Task: estimate the rev-vdW-DF2//r2SCAN+rVV10 result for SOCl$_2$ on β-Si$_3$N$_4$(0001) with surface coverages of 6.0 NH$_2$/nm² and 6.0 NH/nm² (associative (non-dissociative) adsorption at 0.67 nm⁻²) (remark: not checked against measurements).
Answer: adsorption energy (negative if bound) -0.73 eV